Calculated properties

With ωB97M(2) with measured sublimation enthalpies, we obtain for the reaction MoF6(g) + 3 chd(g) → Mo(s) + 3 C6H6(g) + 6 HF(g) (chd: 1,3-cyclohexadiene) (remark: the same calculation in ωB97M-V missed its lab check) a reaction enthalpy at 298 K of -0.98 eV.
Calculations on the reaction Ir(acac)(CO)2(g) + 1/2 BH3(g) → Ir(s) + 1/2 BH2OC(CH3)(CHC(CH3)(O))(g) + 2 CHCOH(g) + 1/2 CO2(g) (acac: acetylacetonate) with ωB97M(2) with measured sublimation enthalpies (remark: the same calculation in ωB97M-V missed its lab check) yield a reaction enthalpy at 298 K of 4.64 eV.
With ωB97M(2) with measured sublimation enthalpies, we obtain for the reaction Ru(EtCp)2(g) + 28 H2O(g) → Ru(s) + 14 CO2(g) + 37 H2(g) (remark: the same calculation in ωB97M-V missed its lab check) a reaction enthalpy at 298 K of 12.25 eV.
Calculations on the reaction Rh(C2H4)2(acac)(g) + 23/4 O2(g) → Rh(s) + 2 C2H4(g) + 5 CO2(g) + 7/2 H2O(g) (acac: acetylacetonate) with ωB97M(2) with measured sublimation enthalpies (remark: the same calculation in ωB97M-V missed its lab check) yield a reaction enthalpy at 298 K of -24.78 eV.